First-principles data

r2SCAN run on Tl2CdCl4 (space group I4/mmm) (remark: doubtful) finished: hole conductivity effective mass (directional harmonic mean) = 0.787 mₑ
vdW-DF run on AgMo (space group Pmma, orthorhombic) finished: average volume per atom = 17.4 A^3/atom